Computed values

HSE06 on r²SCAN+rVV10 geometries gives tetragonal (P42/nmc) Hf0.5Zr0.5O2 with Sr on 6.25% of the cation sites and W on 6.25% of the cation sites (stress-free, one quasi-random Hf14Zr14Sr2W2O64 cell) (remark: the same calculation in r2SCAN+rVV10 missed its lab check; the tetragonal cell is distorted, and is tetragonal only on average) a relative energy with respect to the ferroelectric Pca2_1 phase of -13.1 meV per formula unit.
r²SCAN+rVV10 predicts that a free-standing (111) slab of polar orthorhombic (Pca21) Hf₀.₅Zr₀.₅O₂ with 6 cation layers (polar axis c, Hf and Zr in alternate planes, with 1 × (OH⁻ added on the positive face and H⁺ added on the negative face), doped with 1 Ge for Hf per 45 Å² cell, dopants in the outermost cation layer at the polarization's negative face) (remark: not checked against measurements; includes a lasting rearrangement of the host) has a mean doping-induced bond-vector change in cation layer 1 from the positive polar face of 0.00 Å, a mean doping-induced bond-vector change in cation layer 2 from the positive polar face of 0.00 Å, a mean doping-induced bond-vector change in cation layer 3 from the positive polar face of 0.01 Å, a mean doping-induced bond-vector change in cation layer 4 from the positive polar face of 0.03 Å, a mean doping-induced bond-vector change in cation layer 5 from the positive polar face of 0.14 Å and a mean doping-induced bond-vector change in cation layer 6 from the positive polar face of 0.44 Å.
PBEsol predicts that cluster of 6 Fe atoms on Ti(0001) (unreacted on the surface) (remark: the same calculation in r2SCAN+rVV10 missed its lab check; includes a change of the slab's own moment; a larger cell may hold a lower, longer shape; the program warned about an electronic state; the slab's magnetism may be an artefact; its magnetic state differs between methods) has a heaped or upright form energy, taken relative to the flat-lying form of 0.83 eV.
optB86b-vdW on r²SCAN geometries gives a Sb dopant on a Pd site (Sb_Pd) in palladium silicide [P-62m] (energetically preferred site among the inequivalent ones) (remark: not checked against measurements) a Sb impurity formation energy, referenced to bulk Sb and bulk Pd of 1.97 eV.